{"compound": "monoclinic Sr3PtPd8 intermetallic", "space_group": "C2/m", "system": "Cd replacing Pd (7-fold site), 1 out of 24", "method": "r2SCAN", "substitution energy E_sub [eV]": -0.30}
{"compound": "Co2CuAgAl4", "space_group": "C222", "method": "r2SCAN", "volume per atom [Å3/atom]": 12.9}
{"compound": "cubic RuPdP (ruthenium palladium phosphide)", "space_group": "F-43m", "system": "(110) slab, 7.8-Å-thick slab", "method": "r2SCAN", "surface formation energy [J/m²]": 1.65}
{"compound": "hexagonal Mg6ZnAl intermetallic", "space_group": "P-6m2", "system": "Ge replacing Al, 1 out of 6", "method": "r2SCAN", "substitution energy E_sub [eV]": -0.31}